compound & case & method & remark & stable charge with the Fermi level at the VBM of GaN [e] & stable charge with the Fermi level at the CBM of GaN [e] \\
\hline
oxygen vacancy near the SiO$_{2}$/GaN(1$\bar{1}$00) interface & layer: amorphous SiO$_{2}$, distance from interface 2: 5.4 Å, bonded atoms: 2 Si & TASK & one site in one model; shallow levels aren't counted & 2 & 0.00 \\
dangling bond on an N atom bonded to three Ga, near the Al$_{2}$O$_{3}$–GaN(0001) interface & in the GaN, 1.2 Å away from interface 2 with Al$_{2}$O$_{3}$, nitrogen face (000$\bar{1}$) & hybrid DFT (HSE06) & one site in one model; shallow levels aren't counted & 0.00 & -1 \\